Simulation summary

1. hafnium zirconate (space group Pc, no. 7), Ag_{Hf} center, polar orthorhombic phase, Hf and Zr in alternate (001) planes, charge -2, spin 1/2, about C1 symmetry, nucleus: O with 1 Hf at 2.01 Å, 1 Zr at 2.10 Å and 1 Ag at 2.16 Å, 2.16 Å from the atom with the most spin: DFT-HSE06 net p spin on the atom (in its PAW sphere) 0.108 electrons